DFT results

With GGA-PBEsol, we obtain for the band of the Si-O stretch of OH bonded to Si (mixed with the motion of the slab's own bonds; the higher in wavenumber of 2 such; 2 modes per cell) at the reacting site before the step O-HfCl3* + HCOOH → O-HfCl2(O2CH)* + HCl (earlier: HfCl4 binds at O-H and loses Cl as HCl) on α-cristobalite SiO2(101) with 4.9 single silanols per nm² (1.6 nm² cell) (remark: not checked against measurements; rough, from few k-points) an absolute IR intensity A per cell (E ∥ surface, both directions summed) of 170 km/mol.